formula; space group; case; method; ionisation energy [eV]
scheelite-type SrMoO4; I41/a; (001) surface, 12.2 Å film; HSE06@PBE; 8.4